## Al3GeIrSnY3 (P3), Ir_Al^{×}, 27-atom host supercell
DFT-PBEsol results
D(E) averaged from about 0.4 eV below to about 0.4 eV above EF: 0.371 states/eV per atom

## MgFe6Ge4, (0001) film, about 13 Å thick (on the ordered crystal's own axes), with Sn for the outermost Ge
DFT-PBEsol results
E_vac − EF: 4.3 eV

## CrNb(110) slab (Pm-3m), 8.7 Å thick
r2SCAN+rVV10 results
E_vac − EF: 4.6 eV

## Al2Hf6N (Fm-3m), v_N^{×}, 36-atom simulation cell, with respect to the elemental phases
r2SCAN+SOC results
remark: doubtful: it includes the strain energy of another functional's geometry
E_f: 3.4 eV

## Ca3Pd2As4 (C2/m), (110) surface, 8.1 Å film
hybrid DFT (HSE06) results
theoretical VBM–CBM gap: 0.0 eV

## La3N6W2(101) slab (I4/mmm), 3.9 Å thick
DFT-PBEsol results
D(E) averaged from about 0.2 eV below to about 0.2 eV above EF: 0.502 states/eV per atom

## InNp2Rh2 (P4/mbm)
DFT-PBEsol results
net magnetization: 1.3 μ_B/atom

## PbTe2(001) slab (Pa-3), 15.3 Å thick
hybrid DFT (HSE06) results
theoretical VBM–CBM gap: 1.1 eV